DFT results

r2SCAN run on FeIrB (Fdd2), (010) surface, 9.7 Å film finished: net spin moment = 1.00 μB/atom
HSE06 run on Au₂SiTe₄, (101)-oriented slab, approximately 10 Å thick, indexed in the unit cell of the ordered structure finished: electronic density of states near the Fermi level (within about 0.2 eV) = 0.491 states/eV per atom